DFT results

| crystal | symmetry | functional | magnetic moment per atom [μB/atom] |
|---|---|---|---|
| chromium oxide Cr₆O₁₁ | P1̄ | r2SCAN+U | 0.82 |
| thallium magnesium plutonium oxide TlMgPuO₆ | P4₂nm | r2SCAN meta-GGA | 0.00 |
| Eu2Co(SO4)2(TeO3)2 | P-1 | r2SCAN+U | 0.71 |
| lithium silver rhodium fluoride Li₂AgRhF₈ | Cmmm | r2SCAN meta-GGA | 0.00 |